First-principles data

crystal	space group	functional	formation energy [eV per atom]
Cs$_2$PuO$_2$Br$_4$	C2/m, no. 12	r2SCAN+rVV10	-2.09
CaRh2Zn2B	P4/mmm	r2SCAN meta-GGA	-0.54
Ce$_2$AcNpO$_8$	Pmmm, no. 47	r2SCAN meta-GGA	-3.60
TlCu2MoCl8	P-1	r2SCAN+U+rVV10	-0.92